{"formula": "ordered Ta₀.₇₅Nb₀.₂₅PtSi", "sg": "Pm", "xc": "OFR2", "remark": "doubtful: it includes the strain energy of another functional's geometry", "energy relative to the composition-weighted average of NbPtSi and TaPtSi in their Pnma forms [meV atom⁻¹]": -1.292}